DFT results

compound & symmetry & system & theory & remark & result \\
\hline
Pd3In & Pm-3m & - & PBEsol + Boltzmann transport & the same calculation in r2SCAN missed its lab check & electron-phonon resistivity ρe-ph at T = 295 K 10.4 μΩ·cm; electron-phonon resistivity ρe-ph at T = 373 K 13.3 μΩ·cm; electron-phonon resistivity ρe-ph at T = 673 K 24.1 μΩ·cm \\
gas-phase ion-pair formation e⁻ + LaCl2(SMe) → LaCl2⁺ + SMe⁻ + e⁻ & - & - & ωB97M-V//ωB97X-D3(BJ) & not checked against measurements & thermodynamic threshold energy at 0 K 7.85 eV \\
C at the asymmetric 35.4° grain boundary (1 -4 1)/(-11 -4 5) (Σ27) in bcc Mo & - & lowest arrangement found, 6.33 solute atoms per nm² & r2SCAN & not checked against measurements; the solute changed the boundary's structure & segregation energy from its most stable site in bulk Mo, mean per solute atom (negative if bound) -2.18 eV \\
the gas-phase silylation TiCpCl3 + SiH4 → Ti(SiH3)Cl3 + CpH & - & - & transition-state theory with Eckart tunneling on ωB97M-V//ωB97X-D3(BJ) & not checked against measurements & log10(k∞/cm³ molecule⁻¹ s⁻¹) at 100 °C -52.1; log10(k∞/cm³ molecule⁻¹ s⁻¹) at 200 °C -44.0; log10(k∞/cm³ molecule⁻¹ s⁻¹) at 300 °C -38.7; log10(k∞/cm³ molecule⁻¹ s⁻¹) at 400 °C -35.0 \\